We ran r2SCAN on CdRb6O4 (space group P63mc) and found that its mean Bader charge on rubidium atoms is 0.78 e, its mean Bader charge on cadmium atoms is 1.01 e and its mean Bader charge on oxygen atoms is -1.42 e.
When C18H13Cl2N3OS (space group P-1) is calculated with r²SCAN+rVV10, the mean Bader charge on carbon atoms is 0.19 e, the mean Bader charge on hydrogen atoms is 0.06 e, the mean Bader charge on oxygen atoms is -1.16 e, the mean Bader charge on nitrogen atoms is -0.95 e, the mean Bader charge on sulfur atoms is 0.32 e and the mean Bader charge on chlorine atoms is -0.24 e.
We ran r2SCAN on MnCo3 (space group I4/mmm) and found that its mean Bader charge on manganese atoms is 0.49 e and its mean Bader charge on cobalt atoms is -0.16 e.
We ran r2SCAN on GeO2 (space group Cc) and found that its mean Bader charge on germanium atoms is 2.56 e and its mean Bader charge on oxygen atoms is -1.28 e.
We ran r2SCAN on TiMn4S8 (space group R-3m) and found that its mean Bader charge on manganese atoms is 1.33 e, its mean Bader charge on titanium atoms is 1.81 e and its mean Bader charge on sulfur atoms is -0.89 e.
When KHC2O4 (space group P21/c) is calculated with r²SCAN+rVV10, the mean Bader charge on potassium atoms is 0.89 e, the mean Bader charge on hydrogen atoms is 0.66 e, the mean Bader charge on carbon atoms is 1.74 e and the mean Bader charge on oxygen atoms is -1.26 e.
We ran r2SCAN on Mg3Ir4Ga4 (space group Immm) and found that its mean Bader charge on magnesium atoms is 1.61 e, its mean Bader charge on iridium atoms is -1.70 e and its mean Bader charge on gallium atoms is 0.49 e.
We ran r2SCAN on Sn2Ca5As (space group I4/mcm) and found that its mean Bader charge on calcium atoms is 1.31 e, its mean Bader charge on tin atoms is -1.98 e and its mean Bader charge on arsenic atoms is -2.22 e.
When PdRb2Se2 (space group Immm) is calculated with r²SCAN+rVV10, the mean Bader charge on rubidium atoms is 0.78 e, the mean Bader charge on palladium atoms is 0.05 e and the mean Bader charge on selenium atoms is -0.80 e.
When InMgBa (space group C2/m) is calculated with r2SCAN, the mean Bader charge on barium atoms is 1.11 e, the mean Bader charge on magnesium atoms is 0.64 e and the mean Bader charge on indium atoms is -1.75 e.
We ran r2SCAN on Zr5GaSb3 (space group P63/mcm) and found that its mean Bader charge on zirconium atoms is 1.16 e, its mean Bader charge on gallium atoms is -1.17 e and its mean Bader charge on antimony atoms is -1.54 e.
When Sc8Au2C3N3 (space group P-3m1) is calculated with r2SCAN, the mean Bader charge on scandium atoms is 1.73 e, the mean Bader charge on gold atoms is -1.03 e, the mean Bader charge on carbon atoms is -1.99 e and the mean Bader charge on nitrogen atoms is -1.94 e.
We ran r²SCAN+rVV10 on SnHgAg2Br6 (space group R3) and found that its mean Bader charge on silver atoms is 0.53 e, its mean Bader charge on mercury atoms is 0.77 e, its mean Bader charge on tin atoms is 1.21 e and its mean Bader charge on bromine atoms is -0.51 e.
When Ga3Zn2Ba (space group P6/mmm) is calculated with r2SCAN, the mean Bader charge on barium atoms is 1.17 e, the mean Bader charge on zinc atoms is -0.09 e and the mean Bader charge on gallium atoms is -0.33 e.
When K8SnSb4 (space group Fd-3m) is calculated with r²SCAN+rVV10, the mean Bader charge on potassium atoms is 0.73 e, the mean Bader charge on tin atoms is 0.21 e and the mean Bader charge on antimony atoms is -1.52 e.
We ran r²SCAN+rVV10 on TbFe(CN)6·4H2O (space group Cmcm) and found that its mean Bader charge on terbium atoms is 2.32 e, its mean Bader charge on iron atoms is 1.22 e, its mean Bader charge on carbon atoms is 0.88 e, its mean Bader charge on oxygen atoms is -1.25 e, its mean Bader charge on nitrogen atoms is -1.48 e and its mean Bader charge on hydrogen atoms is 0.63 e.
We ran r²SCAN+U on NpNiLaO6 (space group P-31c) and found that its mean Bader charge on lanthanum atoms is 2.29 e, its mean Bader charge on nickel atoms is 1.35 e, its mean Bader charge on neptunium atoms is 2.93 e and its mean Bader charge on oxygen atoms is -1.09 e.
We ran r2SCAN on Al2InAg8 (space group P-1) and found that its mean Bader charge on silver atoms is -0.38 e, its mean Bader charge on indium atoms is 0.46 e and its mean Bader charge on aluminum atoms is 1.31 e.
We ran r2SCAN on MgLi4SeO6 (space group C2) and found that its mean Bader charge on lithium atoms is 0.90 e, its mean Bader charge on magnesium atoms is 1.75 e, its mean Bader charge on selenium atoms is 2.85 e and its mean Bader charge on oxygen atoms is -1.37 e.
We ran r2SCAN on Pd2ScCa (space group P4/mmm) and found that its mean Bader charge on calcium atoms is 1.32 e, its mean Bader charge on scandium atoms is 1.61 e and its mean Bader charge on palladium atoms is -1.46 e.
When Lu4Ca3O9 (space group R3) is calculated with r2SCAN, the mean Bader charge on calcium atoms is 1.57 e, the mean Bader charge on lutetium atoms is 2.14 e and the mean Bader charge on oxygen atoms is -1.47 e.
We ran r2SCAN on Cr2NbP (space group Cmcm) and found that its mean Bader charge on niobium atoms is 0.88 e, its mean Bader charge on chromium atoms is 0.39 e and its mean Bader charge on phosphorus atoms is -1.66 e.
When C6H6ClCuNO3 (space group P-1) is calculated with r²SCAN+rVV10, the mean Bader charge on nitrogen atoms is -1.31 e, the mean Bader charge on hydrogen atoms is 0.29 e, the mean Bader charge on copper atoms is 1.17 e, the mean Bader charge on carbon atoms is 0.46 e, the mean Bader charge on oxygen atoms is -1.24 e and the mean Bader charge on chlorine atoms is -0.64 e.
When InAu2Ag2 (space group C2/c) is calculated with r2SCAN, the mean Bader charge on silver atoms is 0.08 e, the mean Bader charge on gold atoms is -0.45 e and the mean Bader charge on indium atoms is 0.73 e.